Simulation summary

Na2Se4SnZn in I-42m; SevenNet-0 (machine-learned potential) (remark: without LO-TO splitting); highest phonon wavenumber at q = 0 (without LO–TO splitting) 224 cm^-1
ordered Ge1.5Si1.5N4 in R3; PET-OMat-S (machine-learned potential) (remark: without LO-TO splitting); highest phonon wavenumber at q = 0 (without LO–TO splitting) 880 cm^-1
BaPtSr in P4/nmm; PBEsol (remark: without LO-TO splitting); highest phonon wavenumber at q = 0 (without LO–TO splitting) 155 cm^-1
In6LaNi3Pt in Amm2; SevenNet-0 (machine-learned potential) (remark: without LO-TO splitting); highest phonon wavenumber at q = 0 (without LO–TO splitting) 177 cm^-1
NiRuCu3 in Imm2; SevenNet-l3i5 (machine-learned potential) (remark: without LO-TO splitting); highest phonon wavenumber at q = 0 (without LO–TO splitting) 242 cm^-1
As2C2F12N2Te4 in P21/c, under 8 GPa pressure; rVV10 (remark: without LO-TO splitting); highest phonon wavenumber at q = 0 (without LO–TO splitting) 2277 cm^-1
C28H20F4N6 in P21/m, at 1.5 GPa; r²SCAN+D3(BJ) (remark: without LO-TO splitting); highest phonon wavenumber at q = 0 (without LO–TO splitting) 3506 cm^-1
AuHf4Pd3 in Pm; MACE-MPA-0 (machine-learned potential) (remark: without LO-TO splitting); highest phonon wavenumber at q = 0 (without LO–TO splitting) 154 cm^-1
AlRu12Si3 in P4/mmm; MACE-MPA-0 (machine-learned potential) (remark: without LO-TO splitting); highest phonon wavenumber at q = 0 (without LO–TO splitting) 239 cm^-1
AlB2-type hafnium diboride in P6/mmm, uniaxial strain ε = +2% along [0001]; CHGNet 0.3.0 (machine-learned potential) (remark: without LO-TO splitting); highest phonon wavenumber at q = 0 (without LO–TO splitting) 701 cm^-1
BaGe2PbRu in I4mm; SevenNet-l3i5 (machine-learned potential) (remark: without LO-TO splitting); highest phonon wavenumber at q = 0 (without LO–TO splitting) 221 cm^-1
CuIn4SSb4 in R3m; PET-OMat-S (machine-learned potential) (remark: without LO-TO splitting); highest phonon wavenumber at q = 0 (without LO–TO splitting) 287 cm^-1
Cu2PtTa in Pmmn; SevenNet-l3i5 (machine-learned potential) (remark: without LO-TO splitting); highest phonon wavenumber at q = 0 (without LO–TO splitting) 202 cm^-1
CCrV in P-31m; SevenNet-l3i5 (machine-learned potential) (remark: without LO-TO splitting); highest phonon wavenumber at q = 0 (without LO–TO splitting) 703 cm^-1
CdHgMn2S4 in I-42m; MACE-MPA-0 (machine-learned potential) (remark: without LO-TO splitting); highest phonon wavenumber at q = 0 (without LO–TO splitting) 275 cm^-1
Ir3Ni in P4/mmm; r2SCAN (remark: without LO-TO splitting); highest phonon wavenumber at q = 0 (without LO–TO splitting) 253 cm^-1
Co3PtPdNi7 in Pmmm; EAM (force field) (remark: without LO-TO splitting); highest phonon wavenumber at q = 0 (without LO–TO splitting) 304 cm^-1
AuCa2P in Cmcm; PET-MAD-S 1.6 (machine-learned potential) (remark: without LO-TO splitting); highest phonon wavenumber at q = 0 (without LO–TO splitting) 318 cm^-1
Mg2Sc2Mn in I4/mmm; PBEsol (remark: without LO-TO splitting); highest phonon wavenumber at q = 0 (without LO–TO splitting) 257 cm^-1
Ba2F2Li2STe in P4mm; PET-MAD-S 1.6 (machine-learned potential) (remark: without LO-TO splitting); highest phonon wavenumber at q = 0 (without LO–TO splitting) 394 cm^-1
Ni2Se3 in P21/m; MACE-MPA-0 (machine-learned potential) (remark: without LO-TO splitting); highest phonon wavenumber at q = 0 (without LO–TO splitting) 208 cm^-1
Au4ZrS4 in I-42m; SevenNet-0 (machine-learned potential) (remark: without LO-TO splitting); highest phonon wavenumber at q = 0 (without LO–TO splitting) 294 cm^-1
Hf2S8TiV in P-3m1; rVV10 (remark: without LO-TO splitting); highest phonon wavenumber at q = 0 (without LO–TO splitting) 342 cm^-1
C14H8N2 in P21; r²SCAN+D3(BJ) (remark: doubtful: this method may have relaxed the cell to another structure than the given one; without LO-TO splitting); highest phonon wavenumber at q = 0 (without LO–TO splitting) 3239 cm^-1